- Co₂Pd₃Ni₄ in No. 12, (001) facet, 11.0 Å film: r2SCAN+rVV10 (remark: doubtful: it includes the strain energy of another functional's geometry) surface energy 2.4 J/m2
- BaSr₄Ca₈ in No. 12: GGA-PBEsol (remark: without LO-TO splitting) highest zone-center phonon frequency 142 cm-1
- Sc₄Ag₂CuAl in No. 166, neutral Ag-on-Sc antisite (AgSc) (8-fold site), 32-atom cell: r2SCAN+SOC density of states within about 0.4 eV of the Fermi level 0.727 states/eV per atom
- In₃GaSeS₃ in No. 6, Pb incorporated on the In sublattice (PbIn) (next to 1 In and 3 S), 1 in 12: r2SCAN+rVV10 net spin moment of the cell 1 μB, largest spin moment on one atom 0.176 μB
- Y₅RuIr₄ in No. 123: GGA-PBEsol formation energy -0.6 eV/atom
- Ti₈C₄O₃ in No. 12, S incorporated on the C sublattice (SC) (site 3 of 3), 1 in 8: GGA-PBEsol substitution energy 0.3 eV
- Mo3Si4 in I4/mmm, neutral Si vacancy (10-fold site), 35-atom cell: GGA-PBEsol density of states within about 0.4 eV of the Fermi level 0.339 states/eV per atom
- YSc₄In₃N₈ in No. 6, C incorporated on the N sublattice (CN) (site 5 of 8), 1 in 16: HSE (remark: doubtful: it includes the strain energy of another functional's geometry) substitution energy 3.9 eV